Simulation summary

TiNbV (space group P4/nmm), (1 1 0) surface, 4.5 Å slab by HSE06 (remark: doubtful: it includes the strain energy of another functional's geometry) → specific surface energy 2.22 J/m²
NbV2Mo (space group P4/mmm), (1 1 0) surface, 6.5 Å slab by PBEsol → specific surface energy 2.70 J/m²